Simulation summary

crystal; space group; system; method; remark; result
copper; Fm3̄m; cleavage along a (111) plane doped with Cr at Cu sites, 4.52 Cr per nm² or 1 per 4 primitive cells of the plane, neutral cell, cut between atomic planes 2.06 Å apart; r²SCAN+rVV10 on r²SCAN geometries; not checked against measurements; "change in the rigid work of separation per Cr atom (from the pure crystal's) -0.02 eV; peak traction (in rigid separation, estimated at r2SCAN's peak opening) 23.9 GPa; relative change in the peak traction (from the pure crystal's, estimated at r2SCAN's peak opening) -0.8 %"
ZrMoP; P6̄2m; r2SCAN structure; r²SCAN + SOC + Boltzmann transport with a constant mean free path; not checked against measurements; "transverse orbital magnetoresistance Δρ/ρ (averaged over three axes, with field times mean free path at 100 T nm) 3.2 %; transverse orbital magnetoresistance Δρ/ρ (averaged over three axes, with field times mean free path at 1000 T nm) 74 %; longitudinal orbital magnetoresistance Δρ/ρ (averaged over three axes, with field times mean free path at 100 T nm) 1.6 %; longitudinal orbital magnetoresistance Δρ/ρ (averaged over three axes, with field times mean free path at 1000 T nm) 30 %"
nitrogen substituting for oxygen together with added hydrogen near the amorphous HfO₂/amorphous InGaZn₄O₇ interface; -; 0.5 Å into the amorphous InGaZn4O7 from interface 1; r2SCAN; "one site in one model; the glass itself may hold the carrier; the passivant doesn't stay bonded at the defect; its depth differs with its charge; the same calculation in HSE06 missed its lab check"; "transition level above valence band of amorphous InGaZn4O7 (+3/+2) 0.73 eV; transition level above valence band of amorphous InGaZn4O7 (+3/0) 0.71 eV; transition level above valence band of amorphous InGaZn4O7 (+2/0) 0.70 eV"
a-SiO₂ (4.1 OH/nm²); -; reaction OH* + benzotriazole → C6H4N3* + H2O, 1.45 nm² cell; r²SCAN+rVV10; "one patch of a glass that a learned potential made; the slab has a lower form"; length of the new Si-N bond in the product 1.78 Å
second transition state in the aqueous cleavage of the Si-Si bond of Si(OSiH3)(SiH3)(OH)-SiH3 (a cluster model of silicon with oxygen) by HF2⁻; -; "3 further explicit waters, etchant at 1 mol/L, associative path; at this point: Si-Si breaks"; B3LYP-D4/C-PCM; -; "Si-Si distance (bond to the leaving group) 3.356 Å; magnitude of the imaginary frequency 56 cm-1"
wurtzite-type Ga₀.₇₅Sc₀.₂₅N with boron substituted on 2.08% of the cation sites; -; stress-free, one quasi-random Ga35Sc12BN48 cell, lowest unconstrained path found for polarization reversal in 48 formula units; HSE06 on r²SCAN+rVV10 geometries; not checked against measurements; switching barrier 78.3 meV per formula unit
amorphous form of InGaZnO₄; -; In atom (bonded to 6 O at 2.04 to 2.64 Å), defect-free, quenched sample 6; r²SCAN with semicore states; "such values missed their lab check, which had only other elements; a learned potential made the glass"; quadrupole coupling C_Q of ¹¹⁵In 156 MHz
interstitial O at the metastable form of the Σ5 (310)[001] symmetric tilt grain boundary in θ-CuAl2; -; most stable site, one solute atom per 0.91 nm²; r2SCAN; a lower structure may exist; "shortest O-Al distance from the solute 1.91 Å; Bader charge of the O solute -1.90 e; Voronoi volume of the O solute 11.9 Å³"
initially bare Si0.5Ge0.5(100), with buckled dimers (p(2×2)), after adsorbing 1.6 HCl per nm²; -; removal of one surface atom as SiCl(g), 1.23 nm² cell; r²SCAN+rVV10; "not checked against measurements; an upper bound; one random arrangement of the alloy"; removal energy (at the easiest site found, with any ligands taken from the surface) 5.18 eV
the aqueous cleavage of the Si-O bond of Si(OSiH3)2(OH)-OSiH3 (a cluster model of SiO2) by NH2O⁻; -; 3 further explicit waters, etchant at 1 mol/L, associative path; ωB97M-V/C-PCM//B3LYP-D4; this method missed its lab check; "Gibbs energy of the reactant complex relative to the separated reactants (25 °C) -32.0 kJ/mol; Gibbs energy of the first transition state relative to the separated reactants (Si-O forms and 2 H transfers, 25 °C) 27.5 kJ/mol; Gibbs energy of the first intermediate relative to the separated reactants (adduct, 25 °C) -21.0 kJ/mol; Gibbs energy of the second transition state relative to the separated reactants (Si-O forms, 25 °C) 38.7 kJ/mol; Gibbs energy of the second intermediate relative to the separated reactants (adduct, 25 °C) 21.0 kJ/mol; Gibbs energy of the third transition state relative to the separated reactants (Si-O breaks and H transfer, 25 °C) 26.8 kJ/mol"
Pca2₁ HfO₂ with 6.25% Ti on the cation sites; -; (111) film at 0% biaxial strain, one quasi-random Hf30Ti2O64 cell, uniform polarization reversal with the polar and spacer layers swapping roles; PBEsol; not checked against measurements; "switching barrier 69.6 meV per formula unit; energy of the reversed state relative to the start, with the dopants left in place 0.0 meV per formula unit; spontaneous polarization (half the charge switched along c) 54.6 μC/cm²"
BN; F-43m; interstitial N, charge +1, spin 1, about D2d symmetry, nucleus: B with 4 N at 1.53 to 1.58 Å, 2.51 Å from the atom with the most spin, mean of 4 alike; HSE06; -; "quadrupole coupling eQVzz/h of ¹¹B -0.44 MHz; field-gradient asymmetry η 0.11; net spin on the atom (in its Voronoi cell) 0.000 electrons"
Ir(111) with a quarter monolayer of O adsorbed at fcc hollows in a (2×2) pattern; -; "C atom (in C2H5; bonded to 2 H and C, and to O of the surface) of reacted GaEt3 (split into C2H5Ga (on Ir and O), C2H5 (on O) and C2H5 (on Ir)), coverage 0.98 per nm²"; r²SCAN ΔSCF on r²SCAN+rVV10 geometries; "its lab check passed, but had no case like this; other products may be lower"; core-level C 1s binding energy (from the Fermi level, calibrated to one measured line) 285.37 eV
the reaction Mo(N(CH3)2)* → Mo* + N(CH3)2* on Si-terminated Mo3Si(110); -; -; RPBE//rev-vdW-DF2; -; activation barrier from the adsorbed reactant 0.67 eV
4H-silicon carbide; -; germanium-for-carbon substitution (GeC), 4H polytype, hexagonal (h) C site, neutral, averaged over directions; r²SCAN + T-matrix and Boltzmann transport; "this method missed its lab check; rough, as it's largely extrapolated to long waves"; lattice thermal conductivity at 300 K (1e21 defects/cm³) 73.4 W/(m K)
gas-phase dissociative electron attachment e⁻ + Al(vinyl)2 → Al(vinyl) + C2H3⁻; -; -; r²SCAN-D4//ωB97X-D3(BJ); not checked against measurements; thermochemical threshold energy at 0 K 1.88 eV